First-principles data

Task: estimate the DFT-r2SCAN result for BeMgSi (P-6m2).
Answer: resistivity at 300 K of a square wire 8 nm wide in r2SCAN 15.4 μΩ cm

Task: estimate the r2SCAN+D4 result for Cl8I3Sb (P-1).
Answer: net magnetic moment 0.00 μB per atom